Calculated properties

MACE-MPA-0 (machine-learned potential) run on Ba2ZrSnO6 in P4/mmm, at 8 GPa, started as P4/mmm finished: V/N = 14.3 A^3/atom